Calculated properties

Formula, Symmetry, System, Functional, Result
Na2MgSnSe4, "I-4, no. 82", "(100) surface, 6.9 Å film", GGA-PBEsol, computed band gap 1.82 eV
tetragonal PbTiO3, P4mm, "V substituting for Ti, 25% V", r²SCAN, computed widest gap near the Fermi level 1.347 eV; computed gap between filled and empty levels 1.347 eV